Calculated properties

r2SCAN predicts that S at the Σ27 (115)[1-10] symmetric tilt grain boundary in fcc Cu (substituting for Cu 1.4 Å from the boundary plane, one solute atom per 1.00 nm²) (remark: this method missed its lab check) has a solute binding energy relative to a substitutional site in bulk Cu, negative if bound of -0.35 eV.